DFT results

Compound & Symmetry & Method & Remark & Result & experiment \\
\hline
CaVMoO$_6$ & Cm & DFT-r2SCAN & the magnetic order is undecided & largest atom-resolved magnetic moment 0.47 μB; net magnetization 0.10 T; lowest energy among non-FM spin configurations, referenced to FM 1 meV per magnetic atom & - \\
PdF$_2$ & P$\bar{3}$1m & DFT-r2SCAN & - & largest atom-resolved magnetic moment 1.35 μB; net magnetization 0.19 T & - \\
Ca$_2$FeO$_4$ & I4/mmm & DFT-r2SCAN & the magnetic order is undecided & largest atom-resolved magnetic moment 2.98 μB; net magnetization 0.52 T; absolute value of the spin polarization at E$_F$ 28 %; lowest energy among non-FM spin configurations, referenced to FM 1.7 meV per magnetic atom & - \\
AgMnF6 & P-1, No. 2 & DFT-PBE & - & largest atom-resolved magnetic moment 2.20 μB; net magnetization 0.21 T; lowest energy among non-FM spin configurations, referenced to FM 28 meV per magnetic atom & - \\
Na$_2$MnCl$_5$ & C2/m & r2SCAN+U & - & largest atom-resolved magnetic moment 3.76 μB; net magnetization 0.00 T; lowest energy among non-FM spin configurations, referenced to FM -29 meV per magnetic atom & - \\
Sc2Pt & I4/mcm & DFT-r2SCAN & - & largest atom-resolved magnetic moment 0.22 μB; net magnetization 0.15 T; absolute value of the spin polarization at E$_F$ 18 %; lowest energy among non-FM spin configurations, referenced to FM 10 meV per magnetic atom & - \\
LiRuSe$_2$ & Cm & DFT-r2SCAN & - & largest atom-resolved magnetic moment 0.68 μB; net magnetization 0.00 T; absolute value of the spin polarization at E$_F$ 0.0 % & - \\
Fe2O3 & P-1 & r2SCAN+U & - & largest atom-resolved magnetic moment 3.99 μB; net magnetization 0.53 T; lowest energy among non-FM spin configurations, referenced to FM -202.2 meV per magnetic atom & Fe2O3 (α, R-3c): ordered moment 4.9 μB (for Fe, 4.2 K); Fe2O3 (γ (maghemite)): saturation magnetisation 0.503 T (bulk) \\